clean (10-10)-oriented AlN surface, surface N atom (bonded to 3 Al, and to Si of the adsorbate; 0.2 Å above the adsorbate-free surface's top heavy atom) beside reacted SiMe3(NMe2) (split into C4H12NSi (on Al and N) and CH3 (on Al)), surface coverage 1.08 nm⁻²; r²SCAN+rVV10 (remark: other products may be lower); shortest N–Al bond: 1.95 Å; d_max(N–Al): 2.00 Å; length of the N-Si bond to the adsorbed species: 1.75 Å